Simulation summary

| crystal | case | functional | remark | Zn 2p3/2 BE shift from the substrate signal [eV] | Zn 2p3/2 CLS in the initial-state approximation, relative to the substrate peak [eV] | relaxation contribution to the Zn 2p3/2 chemical shift with respect to the substrate peak [eV] |
|---|---|---|---|---|---|---|
| fluorinated wurtzite-phase ZnO(10-10) carrying 11.9 F/nm² | surface Zn atom (bonded to H, 2 F and 2 O; 0.9 Å below the adsorbate-free surface's top heavy atom) beside reacted B2H6 (rearranged), at a coverage of 0.75/nm² | r²SCAN ΔSCF on r²SCAN+rVV10 geometries | its lab check passed, but had no case like this; the surface is metastable, as it has a lower form; other products may be lower | 0.65 | 0.12 | 0.53 |